Calculated properties

compound & symmetry & functional & result \\
\hline
Sr₈Bi₅Se & I-4 & r²SCAN+rVV10 & density of states at the Fermi energy including spin-orbit interaction 0.39 per eV per atom \\
Sr6RuIr2O12 & C2/m & r²SCAN & density of states at the Fermi energy including spin-orbit interaction 0.21 per eV per atom \\
Ba₂Pt₃IrO₁₂ & C2/m & r²SCAN & density of states at the Fermi energy including spin-orbit interaction 0.28 per eV per atom \\
CaLa4Bi5 & Immm & r²SCAN+rVV10 & density of states at the Fermi energy including spin-orbit interaction 0.34 per eV per atom \\
LiAg₂IrCl₈ & P2/m & r²SCAN+rVV10 & density of states at the Fermi energy including spin-orbit interaction 0.50 per eV per atom \\
Bi5Ir2O12 & C2/m & r²SCAN & density of states at the Fermi energy including spin-orbit interaction 0.28 per eV per atom \\
MgNbFeIr & F-43m & r²SCAN & density of states at the Fermi energy including spin-orbit interaction 0.54 per eV per atom \\
Cs₄IrO₆ & R-3c & r²SCAN & density of states at the Fermi energy including spin-orbit interaction 0.29 per eV per atom \\
Hf₅TiFe₄ & P4/mmm & r²SCAN & density of states at the Fermi energy including spin-orbit interaction 0.40 per eV per atom; E_coh (SOC) 5.41 eV per atom \\
Cu₂AuF₈ & P-1 & r²SCAN+rVV10 & density of states at the Fermi energy including spin-orbit interaction 0.48 per eV per atom \\
PbSnTe₂ & R-3m & r²SCAN+rVV10 & density of states at the Fermi energy including spin-orbit interaction 0.002 per eV per atom \\